Calculated properties

We ran HSE06 on the (001) face of monoclinic UCrO4 in P2_1/c (10.7 Å slab) (remark: doubtful: it includes the strain energy of another functional's geometry) and found that its specific surface energy is 1.01 J/m^2. When La4Ni3PtSn2 in Cm is calculated with vdW-DF-cx (remark: doubtful: it includes the strain energy of another functional's geometry), the E_form is -0.64 eV atom⁻¹. We ran r²SCAN on an Ag_Mn center in orthorhombic HMnNiO3 in Cmc2_1 (1/4 substitution) and found that its computed E_LUMO − E_HOMO is 0.255 eV. We ran OFR2 on monoclinic CoPt4Ni3Si4 in Pm and found that its N(E) within ~0.4 eV of E_F is 0.313 states/eV per atom. When monoclinic Fr5Cl2I3 in C2/m is calculated with r²SCAN (remark: doubtful), the hole conductivity effective mass (directional harmonic mean) is 1.753 m0. When the (11-20) face of trigonal PtB in P-3m1 (4.6 Å slab) is calculated with r²SCAN+SOC, the N(E) within ~0.2 eV of E_F is 0.292 states/eV per atom. When orthorhombic Sc2InAl3N6 in Pmm2 is calculated with r²SCAN, the a is 3.023 angstrom, the b is 4.377 angstrom and the unit-cell parameter c is 9.150 angstrom. When the (100) face of tetragonal BaAg2BiAs in P4/nmm (7.0 Å slab) is calculated with r²SCAN (remark: doubtful), the N(E) within ~0.2 eV of E_F is 0.527 states/eV per atom. We ran GGA-PBEsol on tetragonal Cd2SePo in I-42d and found that its E_form is -0.36 eV atom⁻¹. We ran SevenNet-l3i5 (machine-learned potential) on monoclinic Na6H2Cl3F in Cm and found that its E_form is -1.38 eV atom⁻¹. We ran r²SCAN on a neutral Va_S center (site 4 of 5) in monoclinic Cd7HgS7Se in Cm (supercell size: 32 atoms) and found that its mean radial displacement of the defect's first coordination shell (positive outward) is -0.224 angstrom and its maximum host-atom displacement is 0.780 angstrom. We ran GGA-PBEsol on orthorhombic InAsS3 in Immm (remark: doubtful: it relaxed to a cell whose proportions differ from the given one's by over 8%) and found that its volume per atom is 23.5 Å³/atom. We ran r²SCAN on monoclinic Al4AsPSb2 in C2 and found that its conduction-band effective mass is 0.32 m0. When the (110) face of tetragonal Mg2CdN2 in I4/mmm (6.6 Å slab) is calculated with r²SCAN, the specific surface energy is 0.64 J/m^2. When Sc2BiO in P4/nmm is calculated with HSEsol, the N(E) within ~0.2 eV of E_F is 0.353 states/eV per atom. When Na substituting for V in paramontroseite VO2 in Pnma (1 in 8) is calculated with GGA-PBEsol, the N(E) within ~0.4 eV of E_F is 0.364 states/eV per atom, the spin polarization near E_F is 66.56 %, the net spin magnetic moment per cell is 4 Bohr magnetons and the maximum spin magnetic moment on a single atom is 0.961 Bohr magnetons. When monoclinic AgHg2InS4 in Cm is calculated with GGA-PBEsol, the volume per atom is 24.6 Å³/atom. We ran r²SCAN+SOC on the (100) surface of AuTlS2 in P4/mbm (3.7 Å film) and found that its electron affinity χ is 4.64 eV. When the (010) face of orthorhombic Zr2Ru3PdSi3 in Amm2 (16.3 Å slab) is calculated with HSE06, the electron work function is 3.73 eV. We ran r²SCAN on a Cl_Br center in vacancy-ordered double perovskite Cs2TeBr6 (1/24 substitution) and found that its energy of substitution is -0.21 eV. When orthorhombic TiMo5PtAl in Pmm2 is calculated with r²SCAN+SOC, the N(E) within ~0.4 eV of E_F is 0.907 states/eV per atom. When the (111) face of cubic Rb2ZrBr6 in Fm-3m (6.1 Å slab) is calculated with HISS, the computed minimum direct band gap is 4.674 eV. We ran r²SCAN+SOC on the (11-20) surface of YInSe2 in R3m (4.0 Å film) and found that its electron affinity χ is 3.15 eV. We ran r²SCAN on the (100) face of tetragonal ScHfSn in P4/nmm (12.5 Å slab) and found that its N(E) within ~0.2 eV of E_F is 0.882 states/eV per atom. When Au substituting for Rh (site 1 of 3) in La2Rh5B4 in Fmmm (1 in 15) is calculated with HSE06, the N(E) within ~0.4 eV of E_F is 0.280 states/eV per atom. When the (110) face of monoclinic Mg3ZnAl in C2/m (16.7 Å slab) is calculated with r²SCAN, the mean NN distance is 2.778 angstrom, the extent of the slab's atomic coordinates along the surface normal is 16.11 angstrom and the minimum interatomic distance is 2.575 angstrom. When a Cd_Co center in CaF2-type CoSi2 (1/16 substitution) is calculated with r²SCAN, the N(E) within ~0.4 eV of E_F is 0.295 states/eV per atom. When rhombohedral CsAcSSe in R3m is calculated with sX-LDA, the conduction-band effective mass is 0.56 m0. When the (001) face of tetragonal Fr2SnI4 in I4/mmm (9.6 Å slab) is calculated with HSE06, the mean NN distance is 3.421 angstrom, the extent of the slab's atomic coordinates along the surface normal is 6.326 angstrom and the minimum interatomic distance is 3.126 angstrom. We ran r²SCAN on Lu substituting for La in LiLaSn2 in Cmcm (25% Lu) (remark: doubtful: the cells may differ in a second way, such as a distortion that only some of them made, so their differences needn't come from the stated change) and found that its a is 4.605 angstrom, its b is 19.10 angstrom, its unit-cell parameter c is 4.500 angstrom, its mean distance between the dopant and its 14 nearest neighbours is 3.497 angstrom and its relative variation of the volume per atom is -2.292 %. We ran vdW-DF-cx on Bi substituting for Ru in RuO2 in Pa-3 (1 in 8) and found that its N(E) within ~0.4 eV of E_F is 0.600 states/eV per atom. When a S_P center (site 2 of 3) in tetragonal Y2RuNi3P4 in P-4m2 (1/16 substitution) is calculated with r²SCAN, the energy of substitution is 0.39 eV.